formula & space group & case & method & remark & net spin moment of the cell [μB] & largest spin moment on one atom [μB] \\
\hline
TiO2 & I4/m & N substituting for O (2-fold site), 1 in 24 & r2SCAN & - & 1 & 0.591 \\
CaF$_{2}$ & Fm-3m & niobium substitutional on calcium (Nb$_\text{Ca}$), 12.5% Nb & DSH & doubtful: a missing or small moment may come from starting with too little spin, or none & 1 & 0.822 \\
trigonal GeSb$_{4}$Te$_{7}$ & - & niobium substitutional on antimony (Nb$_\text{Sb}$) (site 2 of 2), 1 in 16 & rVV10 & - & 2 & 1.412 \\
Cu$_{2}$ZnSnS$_{4}$ & I-4 & manganese substitutional on zinc (Mn$_\text{Zn}$), 1 in 4 & PBEsol & - & 4.961 & 3.959 \\